Computed values

According to DFT-PBEsol, Li3Ga (space group Fm-3m) has an electronic density of states near the Fermi level (within about 0.2 eV) of 0.389 states/eV per atom, an average Fermi velocity of 8.217 10⁵ m/s, a free-carrier plasma energy averaged over all directions of 6.787 eV and a ρ_0λ averaged over transport directions of 9.138 10⁻¹⁶ Ω m². According to DFT-r2SCAN, Sn3Pb5O12 (space group P1) (+1% (001) biaxial strain) has a strain energy E_s of 1.657 meV/atom and an average of the two in-plane principal stresses (tension taken as positive) of 1.769 GPa. At the DFT-r2SCAN level, PtIn4 (space group Pm-3m) shows a ΔE_f of -0.16 eV per atom. At the DFT-HSE06 level, TiTaPtAl5 (space group Pmm2) shows a cell volume per atom of 15.6 Å3/atom.